r²SCAN molecular dynamics run on clean (100) surface of MgO, one impact of a neutral 50 eV Ar atom, incident along the normal, aimed at a point 0.1 Å from the highest atom, which is O, on a line that passes 0.09 Å from O at the top and 0.10 Å from Mg 2.1 Å below the top, slab at 0 K (remark: not checked against measurements; one trajectory, not a mean) finished: N_broken (slab bonds, final) = 0.00